| Crystal | Case | Method | Result |
|---|---|---|---|
| [TaF(OH)5]⁻ dissolved in water | octahedral, singlet | B3LYP-D4/C-PCM with 12 explicit outer waters | average Ta–F bond length 1.977 Å; mean Ta–O(hydroxo) distance 1.997 Å; number of hydrogen bonds donated to outer-sphere water molecules 5; count of accepted hydrogen bonds from outer-sphere water 7 |
| aqueous [TaF4(OH)2]⁻ | octahedral, singlet | B3LYP-D4/C-PCM with 12 explicit outer waters | average Ta–F bond length 1.974 Å; mean Ta–O(hydroxo) distance 1.914 Å; number of hydrogen bonds donated to outer-sphere water molecules 2; count of accepted hydrogen bonds from outer-sphere water 6 |
| [TaOF(OH)4]²⁻ in aqueous solution | octahedral, singlet | B3LYP-D4/C-PCM with 12 explicit outer waters | average Ta–F bond length 2.114 Å; Ta–oxo bond length (avg.) 1.814 Å; mean Ta–O(hydroxo) distance 2.036 Å; number of hydrogen bonds donated to outer-sphere water molecules 1; count of accepted hydrogen bonds from outer-sphere water 9 |